Simulation summary

formula; space group; case; theory; remark; substitution energy [eV]
Pd2In3; P-3m1; Ir_{Pd}, 1/12 substitution; DFT-HSE06; doubtful: it includes the strain energy of another functional's geometry; 0.8